{"formula": "C-for-Si substitution in the near-interface region of the SiO2/4H-SiC(1-100) stack", "case": "at a depth of 2.8 Å in the 4H-SiC from interface 1, site bound to 4 C", "xc": "DFT-r2SCAN", "remark": "one site in one model; not converged with the cell's size; the same calculation in HSE06 missed its lab check", "effective correlation energy U (charge -1) [eV]": 0.08}
{"formula": "low-density amorphous InGaZnO4 (4.75 g/cm³) with one O atom replaced by N", "case": "parent site O, CN = 4: Ga (1.86 Å), Zn (1.96, 2.00, 2.07 Å)", "xc": "DD-PBE0", "remark": "a learned potential made the glass; not checked against measurements, and a related check on crystals missed; a single hole may be bound too weakly; one site in one model", "effective correlation energy U [eV]": 0.33}
{"formula": "O3≡Si• dangling bond near the SiO2/Si(111) interface", "case": "in the amorphous SiO2, 4.8 Å away from interface 2", "xc": "TASK", "remark": "one site in one model; the same calculation in HSE06 missed its lab check", "effective correlation energy U (charge 0) [eV]": 2.33}
{"formula": "(O2)_i in a-InGaO (In:Ga = 1:2)", "case": "mean over sites next to voids", "xc": "DFT-HSE06", "remark": "a learned potential made the glass; not checked against measurements, and a related check on crystals missed", "effective correlation energy U [eV]": 0.33}
{"formula": "H_i near the interface of Si0.5Ge0.5 pseudomorphically grown on Si(001)", "case": "interface 1, 4.1 Å deep in Si, 2 bonded Si neighbours when charged +1, 1 when charged -1", "xc": "DFT-r2SCAN", "remark": "one site in one model; the same calculation in HSE06 missed its lab check", "effective correlation energy U (charge 0) [eV]": -0.11}
{"formula": "N dopant at the O site of amorphous In-Ga-O with cation ratio In:Ga = 2:1", "case": "first shell of the O site before the defect is introduced: Ga at 1.81 Å, In at 2.14 and 2.28 Å", "xc": "DD-PBE0", "remark": "a learned potential made the glass; not checked against measurements, and a related check on crystals missed; a single hole may be bound too weakly; one site in one model", "effective correlation energy U [eV]": 0.68}
{"formula": "interstitial O near the interface of amorphous HfO2 on amorphous SiO2", "case": "2.2 Å into the amorphous SiO2 from interface 2, bonded to 1 O + 1 Si at charge 0, bonded to 1 Hf + 1 Si at charge -2", "xc": "HISS", "remark": "one site in one model; includes a wider rearrangement of the stack; the defect moves or rebonds away from this site; not converged with the cell's size; the same calculation in HSE06 missed its lab check", "effective correlation energy U (charge -1) [eV]": -1.10}
{"formula": "interstitial H near the interface of pseudomorphic Si0.75Ge0.25 on Si(001)", "case": "8.3 Å into the Si0.75Ge0.25 from interface 1, bonded to 2 Si at charge +1, bonded to 1 Si at charge -1", "xc": "DFT-r2SCAN", "remark": "one site in one model; the same calculation in HSE06 missed its lab check", "effective correlation energy U (charge 0) [eV]": -0.32}
{"formula": "O-site N dopant in amorphous InGaZnO (In/Ga/Zn = 2/1/3)", "case": "mean across sites", "xc": "DD-PBE0", "remark": "a learned potential made the glass; not checked against measurements, and a related check on crystals missed; a single hole may be bound too weakly", "effective correlation energy U [eV]": -0.04}
{"formula": "H interstitial near the interface of noncrystalline SiO2 on noncrystalline InGaZnO4 (model 2)", "case": "depth of 0.9 Å in amorphous SiO2 from interface 2, 1 O neighbor(s) in charge state +1, 1 Zn neighbor(s) in charge state -1", "xc": "DFT-HSE06", "remark": "one site in one model; its depth differs with its charge; this method missed its lab check", "effective correlation energy U (charge 0) [eV]": -3.67}
{"formula": "O_i defect in amorphous In-Ga-Zn oxide, cation ratio In:Ga:Zn = 3:2:1", "case": "at a site where it rests at charge 0 as a peroxide ion, with O bonded to In at 2.11 Å, In at 2.34 Å, In at 2.56 Å, and O bonded to In at 2.17 Å, In at 2.26 Å, In at 2.31 Å", "xc": "HISS", "remark": "a learned potential made the glass; not checked against measurements, and a related check on crystals missed; a single hole may be bound too weakly; one site in one model; includes a lasting rearrangement of the glass", "effective correlation energy U [eV]": -0.99}
{"formula": "a-In-Zn-O (In:Zn = 2:1) containing an O_i defect", "case": "at a site where it rests at charge 0 as a peroxide ion, with O bonded to Zn at 2.02 Å, In at 2.31 Å, and O bonded to In at 2.12 Å, Zn at 2.15 Å, Zn at 2.16 Å", "xc": "DFT-r2SCAN", "remark": "a learned potential made the glass; not checked against measurements, and a related check on crystals missed; a single hole may be bound too weakly; one site in one model; a lower form of another sort isn't counted", "effective correlation energy U [eV]": -0.55}